crystal & case & functional & remark & core-level W 4f7/2 binding energy (from the Fermi level, calibrated to one measured line) [eV] & core-level W 4f7/2 binding-energy shift (relative to the substrate's own line) [eV] \\
\hline
bare W(110) surface & surface W atom (bonded to 10 W, and to N and C of the adsorbate; 0.1 Å above the adsorbate-free surface's top heavy atom) beside intact adsorbed 1,2,4-triazole, at a coverage of 0.88/nm² & RPBE ΔSCF on r²SCAN+rVV10 geometries & its lab check passed, but had no case like this & 31.47 & 0.08 \\